Calculated properties

Formula	Symmetry	System	Theory	Remark	Result
Hg3Zn3Se4Te2	Cm, No. 8	at a pressure of 1.5 GPa	Stillinger-Weber (force field)	without LO-TO splitting	highest optical phonon frequency at Γ 307 cm⁻¹
ordered In0.2Al0.8N	R3m, No. 160	-	r2SCAN meta-GGA	-	V/N 11.4 Å3/atom
ZrNi2Si2	I4/mmm, No. 139	biaxially strained by +1.2% in the (001) plane	r2SCAN meta-GGA	-	average DOS within approximately ±0.2 eV of the Fermi level 0.516 states/eV per atom; total energy per atom referenced to zero strain 2.863 meV per atom; mean in-plane stress (negative in compression) 2.844 GPa
TiMo3CN	Imm2, No. 44	-	SevenNet-0 (machine-learned potential)	-	bulk elastic modulus 222 GPa
ZrTiPdIn	P4mm, No. 99	-	MACE-MPA-0 (machine-learned potential)	-	minimum optical phonon frequency ω_min at the Γ point (imaginary modes negative) 77.58 cm⁻¹
RuCu2Al3	P-3m1	-	DFT (PBEsol)	-	elastic stiffness c33 293.5 GPa; elastic stiffness c44 49.04 GPa; intraband plasma frequency ω_p (isotropic average) 5.102 eV; basal-plane Drude plasma energy ħω_p 5.281 eV; Drude plasma energy ħω_p along the c axis 4.725 eV; bulk resistivity × MFP, directional mean 13.04 10⁻¹⁶ Ω m²
CaYSe2	R-3m, No. 166	-	BEEF-vdW	-	ΔH_f -1.88 eV atom⁻¹
InSnBi	F-43m, No. 216	-	HSE06 hybrid DFT	-	computed band gap E_g 0.00 eV
CaMg2P2O8	P-3, No. 147	-	HSE06 hybrid DFT	-	ΔH_f -2.89 eV atom⁻¹
ordered CsK0.5Rb0.5PtC2	Cm, No. 8	-	GLLB-SC	-	computed smallest valence-to-conduction band gap at the same k-point 2.830 eV
Li2RaGeSe4	I-42m, No. 121	+1.6% biaxial strain in (001), no Poisson relaxation	HSE06 hybrid DFT	-	computed band gap E_g 2.45 eV
Te2P2Se	R-3m, No. 166	-	MACE-MPA-0+D3(BJ) (machine-learned potential)	-	elastic stiffness c44 20.28 GPa; Voigt-Reuss-Hill Poisson ratio ν_VRH 0.276